Simulation summary

## Ti(0001) + 3.4 F nm⁻² (terrace), etch step *TiF3 + *F → TiF4(g) (the Ti is an adatom, and takes F from the terrace), 1.19 nm² supercell
transition-state theory on rev-vdW-DF2//r2SCAN+rVV10 results
remark: not checked against measurements; a higher saddle may lie on the way; its electronic state is in doubt; r2SCAN+rVV10's magnetism here may be an artefact; the products lie above the transition state
log10 of the rate constant of crossing the barrier in s⁻¹ (25 °C): 4.6
log10 of the rate constant of crossing the barrier in s⁻¹ (250 °C): 8.3
log10 of the rate constant of crossing the barrier in s⁻¹ (600 °C): 10.2

## cuprous oxide (space group Pn-3m, cubic), interstitial H adjacent to interstitial H, q = 0
r²SCAN results
remark: such values missed their lab check
initial-state O 1s binding-energy shift from the perfect crystal (one atom 1.5 Å from the defect's centre): -0.11 eV
initial-state O 1s binding-energy shift from the perfect crystal (one atom 3.5 Å from the defect's centre): -0.15 eV
initial-state O 1s binding-energy shift from the perfect crystal (one atom 3.6 Å from the defect's centre, the lower in value of 2 sorts there): -0.23 eV
initial-state O 1s binding-energy shift from the perfect crystal (one atom 3.6 Å from the defect's centre, the higher in value of 2 sorts there): -0.03 eV

## product complex of the gas-phase protolysis CoCp(CO)2 + CH3OH → Co(CH3O)(CO)2 + CpH, multiplicity = 1
r2SCAN-D4//ωB97X-D3(BJ) results
remark: not checked against measurements
enthalpy at 298 K relative to the separated reactants: 92.8 kJ/mol

## aqueous conversion of [CuO(H2O)4]⁺ (square pyramidal, triplet) to [Cu(OH)2(H2O)3]⁺ (square pyramidal, singlet), atom balance closed with H2O(liq)
PBE0-D3(BJ)/SMD//B3LYP-D4 with no outer waters results
remark: not checked against measurements
standard Gibbs energy change at 25 °C: 11.1 kJ/mol

## copper (space group Fm-3m, cubic), interstitial Ar, Ar occupying the site of a dislodged Cu atom, at 1 bar Ar partial pressure, if no compound precipitates
r²SCAN results
remark: not checked against measurements; the small cell strains the interstitial, raising its energy
log10 of the solubility in Ar atoms per host atom (100 °C): -129.5
log10 of the solubility in Ar atoms per host atom (400 °C): -74.2
log10 of the solubility in Ar atoms per host atom (800 °C): -48.5

## gas-phase dissociation dmp⁺ (rearranged) → (CH3)2NCH2CH2CH + H⁺, parent molecule: 3-dimethylaminopropyl radical
ωB97M-V//ωB97X-D3(BJ) results
remark: not checked against measurements; a ground state's spin is unsure
dissociation energy at 0 K: 13.14 eV

## a free-standing (112) film of 8 cation layers cut from tetragonal (P42/nmc) HfO2, indexed on a 3.6 × 3.6 × 5.2 Å cell, with 1 × (O replaced by 2 Cl) on each face per 36 Å² cell
one-shot HSE06 on r2SCAN+rVV10 orbitals and geometries results
remark: not checked against measurements; it may have no barrier to the lower form; only metastable
surface energy (mean of both faces, relative to the crystal and free HCl and H2O at 0 K): 0.4 J/m²
energy relative to the bulk monoclinic (P21/c) phase and free HCl and H2O at 0 K: 282.0 meV per cation
energy change from the bare film (per O replaced by 2 Cl, taking up HCl and giving off H2O, negative if favorable): -2.830 eV
change in ionisation energy from the bare film (from the bulk band edge, mean of both faces): 3.30 eV

## gaseous BH2(NHtBu)
PBE0-D3(BJ) results
B-H distance (centre to ligand): 1.194 Å
B-N distance (centre to ligand): 1.384 Å
intrinsic atomic orbital charge on the central B: -0.04 e
Bader charge on the central B: 1.98 e